Within PET-OMAD-S+D3(BJ) (machine-learned potential), MgCaTe2 (space group P4/mmm) is found to have a bulk modulus B0 of 44 GPa.
Within PET-MAD-S 1.6+D3(BJ) (machine-learned potential), SnSi4C5 (space group I-4m2) is found to have a bulk modulus B0 of 197 GPa.
AlMn₂Pb (space group I4mm) was studied in hybrid DFT (HSE06), where its bulk modulus B0 equals 122 GPa.
Within PET-OMAD-S (machine-learned potential), LaInZnSn (space group Pmmm) is found to have a bulk modulus B0 of 63 GPa.
Within MACE-MPA-0 (machine-learned potential), TaV₁₀Zr (space group C2/m) is found to have a bulk modulus B0 of 140 GPa.
Ti4PN2S (space group P-6m2) was studied in MACE-MPA-0 (machine-learned potential), where its bulk modulus B0 equals 193 GPa.
Within DFT (PBEsol), InGaAl2SbAs3 (space group Cm) is found to have a bulk modulus B0 of 61 GPa.
Within DFT (PBEsol), VTaNbIr (space group F-43m) is found to have a bulk modulus B0 of 248 GPa.